Computed values

aluminum niobate (AlNbO4) (#216) by PBEsol -> polycrystalline shear wave velocity 3.089 km s⁻¹, θD from the mean sound velocity 362.6 K
TiB (Cmcm) by PBEsol -> polycrystalline shear wave velocity 6.520 km s⁻¹, θD from the mean sound velocity 977.1 K; vs lab value: TiB (Pnma): Debye temperature = 662 K (calorimetric, traces of TiB2, low-temperature specific heat)